formula  system  method  remark  result
CH₃CH₂I* → CH₂CH₂I* + H* on Rh(111) already carrying 9.9 × 10¹⁴ F adatoms/cm²  1.01 nm² of surface per periodic cell  rev-vdW-DF2  this method missed its lab check on clean surfaces' barriers; the barrier may be too high, as the path starts above the reactants' lowest state  reaction barrier measured from the adsorbed reactant 1.00 eV; Ea of the reverse step, with the products adsorbed apart as the reference 0.48 eV; coverage-induced shift of the transition-state energy from its clean-surface value, both relative to the gas phase 0.46 eV
dissociation of adsorbed SiH₃N(CH₃)₂ into adsorbed N(CH₃)₂ and SiH₃ on Si-terminated Mo₃Si(110) with 8.9 preadsorbed Cl atoms per nm²  1.35 nm² of surface per periodic cell  rev-vdW-DF2  this method missed its lab check on clean surfaces' barriers; the surface itself rearranges; the layer rearranges into a higher form than its reference, and a lower one may exist  reaction barrier measured from the adsorbed reactant 2.97 eV; ETS − E(gas-phase reactant) 2.53 eV
reaction Ni(iPr-amd)2* → Ni(iPr-amd)* + iPr-amd* on Al/Ni-terminated NiAl(110)  iPr-amd: N,N'-diisopropylacetamidinate  r²SCAN+rVV10//rev-vdW-DF2  the same calculation in rev-vdW-DF2 missed its lab check  reaction barrier measured from the adsorbed reactant 0.03 eV; ETS − E(gas-phase reactant) -2.19 eV
dissociation of adsorbed N₂H₄ into adsorbed NH₂NH and H on the Ir(211) surface precovered with 1.6 MeCp ligands per nm²  1.82 nm² of surface per periodic cell  r²SCAN+rVV10//rev-vdW-DF2  the same calculation in rev-vdW-DF2 missed its lab check on clean surfaces' barriers  reaction barrier measured from the adsorbed reactant 0.58 eV; Ea of the reverse step, with the products adsorbed apart as the reference 1.35 eV
reaction SiH3CH3* → CH3* + SiH3* on Si-terminated CoSi2(111) precovered with 5.4 CH3 per nm²  1.12 nm² of surface per periodic cell  RPBE//rev-vdW-DF2  the surface itself rearranges; the reactant is unbound in this method, so this means little  reaction barrier measured from the adsorbed reactant 2.22 eV
the reaction (CH3)3CNH2* → CH3C(CH2)(CH3)NH2* + H* on Mo(110) precovered with 10.7 CO per nm²  1.12 nm² cell  optB88-vdW//rev-vdW-DF2  the same calculation in rev-vdW-DF2 missed its lab check on clean surfaces' barriers  reaction barrier measured from the adsorbed reactant 1.00 eV
reaction AlCl3* → AlCl2* + Cl* on Al-terminated θ-CuAl2(001) precovered with 2.2 acac per nm²  1.83 nm² cell, acac: acetylacetonate  r²SCAN+rVV10//rev-vdW-DF2  the same calculation in rev-vdW-DF2 missed its lab check on clean surfaces' barriers; the surface itself rearranges; the layer rearranges into a lower form than its reference; the saddle has no imaginary mode on a rigid slab; counts from the reactant's rearranged layer; the top may be too high, as its layer is in a higher form than the reactant's  reaction barrier measured from the adsorbed reactant 0.33 eV
reaction Ti(N(CH3)2)3* → Ti(N(CH3)2)2* + N(CH3)2* on Si/Ti-terminated C54-TiSi2(131) (axes a < b < c)  -  r²SCAN+rVV10//rev-vdW-DF2  the same calculation in rev-vdW-DF2 missed its lab check  reaction barrier measured from the adsorbed reactant 1.20 eV
reaction Ru(tmm)(CO)3* → Ru(CH2C(CH)CH2)(CO)3* + H* on Ru(10-15) precovered with 8.9 CO per nm²  1.69 nm² cell, tmm: trimethylenemethane  optB88-vdW//rev-vdW-DF2  the same calculation in rev-vdW-DF2 missed its lab check on clean surfaces' barriers; an adsorbed state may be short-lived  reaction barrier measured from the adsorbed reactant 1.16 eV
reaction CH₃O* → CH₃* + O* on Al-terminated D023-ZrAl₃(110)  -  RPBE//rev-vdW-DF2  -  reaction barrier measured from the adsorbed reactant 1.46 eV
the reaction NiCl2* → NiCl* + Cl* on Ni/Si-terminated NiSi(111) precovered with 5.2 I per nm²  1.16 nm² cell  RPBE//rev-vdW-DF2  the layer rearranges into a higher form than its reference, and a lower one may exist; it may split as it lands; the barrier may be too high, as the path starts above the reactants' lowest state; the saddle has no imaginary mode on a rigid slab; the saddle is mainly another motion than the bond's breaking  reaction barrier measured from the adsorbed reactant 0.41 eV
reaction Al(C2H5)(acac)* → Al(acac)* + C2H5* on Al/Ru-terminated RuAl(110)  acac: acetylacetonate  RPBE//rev-vdW-DF2  the top lies below the separated reactants or products  reaction barrier measured from the adsorbed reactant -0.31 eV
AlH₂(CH₃)* → AlH(CH₃)* + H* on Al/Cu-terminated η2-CuAl(001) (axes b < c < a)  -  RPBE//rev-vdW-DF2  -  reaction barrier measured from the adsorbed reactant 0.64 eV; ETS − E(gas-phase reactant) -1.08 eV
C₂H₄* → 2 CH₂* on Al-terminated Ni₂Al₃(10-11)  -  RPBE//rev-vdW-DF2  -  reaction barrier measured from the adsorbed reactant 1.72 eV; ETS − E(gas-phase reactant) 0.55 eV
CHCHC(ads) → CHC(ads) + CH(ads) on Mo/Si-terminated t-MoSi₂(110)  -  r²SCAN+rVV10//rev-vdW-DF2  the same calculation in rev-vdW-DF2 missed its lab check  reaction barrier measured from the adsorbed reactant 2.19 eV
the reaction WCl* → W* + Cl* on Si-terminated tetragonal WSi2(112) precovered with 12.1 Si per nm²  1.24 nm² cell  optB88-vdW//rev-vdW-DF2  the same calculation in rev-vdW-DF2 missed its lab check on clean surfaces' barriers; the surface itself rearranges  reaction barrier measured from the adsorbed reactant 0.47 eV; coverage-induced shift of the transition-state energy from its clean-surface value, both relative to the gas phase -0.62 eV